DFT results

At the r2SCAN level, P trapped at a vacancy in Pd (Fm-3m) (P next to 8 Pd) (remark: run without spin, though r2SCAN would give the crystal moments) shows a shortest P-Pd distance of 2.33 Å and a distance of P from the nearest ideal Pd site (a vacated one) of 0.62 Å.